First-principles data

Sc2Ga3AlN6 (Cmmm) by DFT-PBEsol (remark: without LO-TO splitting) → top zone-centre optical mode 697 1/cm
Zn3Ru6TaZr2 (Cmmm) by DFT-PBEsol (remark: without LO-TO splitting) → top zone-centre optical mode 238 1/cm
HgCd3Te4 (Amm2) by LDA+SOC (remark: without LO-TO splitting) → top zone-centre optical mode 154 1/cm
GeIBr2 (C2/m), at 8 GPa by r2SCAN+D3(BJ) (remark: without LO-TO splitting) → top zone-centre optical mode 342 1/cm
SnHfSe4 (P2/m) by r2SCAN+D3(BJ) (remark: without LO-TO splitting) → top zone-centre optical mode 238 1/cm
In2PBi (I-42d), on the lattice of In2AsBi by DFT-r2SCAN (remark: without LO-TO splitting) → top zone-centre optical mode 277 1/cm
CdAg2GeSeTe3 (Cm), -1% [100] uniaxial strain by SG4 (remark: without LO-TO splitting) → top zone-centre optical mode 241 1/cm
Mo2VHf2 (R-3m), +3.6% [11-20] uniaxial strain by DFT-r2SCAN (remark: without LO-TO splitting) → top zone-centre optical mode 220 1/cm